Calculated properties

formula  symmetry  system  functional  remark  result
ZrC  Fm$\bar{3}$m  vacancy-mediated tin diffusion, on Zr's site, paired with a vacancy of Zr  r2SCAN meta-GGA  -  Bader charge of Sn (in the lowest state) 0.71 e; magnetic moment of Sn (in the lowest state) 0 μB; relaxation volume (in the lowest state) -2.4 Å³; shortest Sn-C distance (in the lowest state) 2.35 Å
Al(CH$_{2}$CHCH$_{2}$)Cl$_{2}$(ads) → Al(CH$_{2}$CHCH$_{2}$)Cl(ads) + Cl(ads) on Al-terminated Ni$_{2}$Al$_{3}$(10$\bar{1}$1)  -  -  rev-vdW-DF2  this method puts whole depositions too far uphill  reaction energy (each species adsorbed separately) -0.40 eV
elementary step *Pt(CH$_{3}$C(O)CHC(CH$_{2}$)O)(acac) → *Pt(acac) + *CH$_{3}$C(O)CHC(CH$_{2}$)O over Pt(111)  -  acac: acetylacetonate  optB88-vdW//rev-vdW-DF2  this method puts whole depositions too far uphill  reaction energy (each species adsorbed separately) 0.58 eV
amorphous oxide of In and Zn in the atomic ratio 1:2  -  O atom (bonded to 1 In and 3 Zn; 3.98 Å from the defect) at interstitial H (charge -1; as H on metal; nearest metals Zn at 1.7 Å, Zn at 1.8 Å, In at 2.9 Å, Zn at 3.0 Å and Zn at 3.2 Å)  r2SCAN meta-GGA  such values missed their lab check; a learned potential made the glass; usually not the lowest form at this charge; the sign means little, as η is near 1  quadrupole coupling C_Q of ¹⁷O 1.32 MHz; field-gradient asymmetry η 0.99
OsSi  Pm$\bar{3}$m  freestanding 0.57-nm-diameter nanowire oriented along the [100] direction, 6 atoms per repeat, as Os3Si3, 300 K, current along the wire  r2SCAN meta-GGA  not checked against measurements; magnetic here, unlike the bulk, perhaps spuriously; functionals differ widely on its moments; its moments gain little, and may vanish with more k-points  ballistic conductance (Fermi level shifted by -0.2 eV) 2.85 G₀; ballistic conductance (Fermi level shifted by -0.1 eV) 3.06 G₀; ballistic conductance (Fermi level shifted by +0.1 eV) 3.77 G₀; ballistic conductance (Fermi level shifted by +0.2 eV) 4.54 G₀
amorphous oxide of In and Ga in the atomic ratio 1:5  -  Ga atom (bonded to 5 O; to 4 O without the defect; 3.27 Å from the defect) at interstitial H (charge -1; as a hydroxyl; nearest metals Ga at 2.6 Å, In at 2.7 Å, Ga at 2.8 Å, Ga at 2.9 Å and Ga at 3.2 Å)  r2SCAN meta-GGA  such values missed their lab check; a learned potential made the glass; metals trap two of the electrons, and in HSE06 such forms are almost never as stable as charge +1; includes a lasting rearrangement of the glass  quadrupole coupling C_Q of ⁷¹Ga -16.8 MHz; field-gradient asymmetry η 0.69
gaseous GeCl3(OtBu)  -  name: (tert-butoxy)trichlorogermane  G0W0@ωB97X-D3(BJ)//ωB97X-D3(BJ)  -  binding energy of occupied level 13 (counted from the highest, with levels of like energy grouped) 14.7 eV; binding energy of occupied level 14 (counted from the highest, with levels of like energy grouped) 14.8 eV; binding energy of occupied level 15 (counted from the highest, with levels of like energy grouped) 15.9 eV; binding energy of occupied level 16 (counted from the highest, with levels of like energy grouped) 16.4 eV; binding energy of occupied level 17 (counted from the highest, with levels of like energy grouped) 17.7 eV; binding energy of occupied level 18 (counted from the highest, with levels of like energy grouped) 19.6 eV
a Si vacancy near the interface of SiO2 on 4H-SiC(11-20)  -  5.3 Å into the 4H-SiC from interface 1, at a site bonded to 4 C  r2SCAN meta-GGA  one site in one model; one charge is only metastable; the same calculation in HSE06 missed its lab check  transition level above valence band of 4H-SiC (-3/-4) 2.91 eV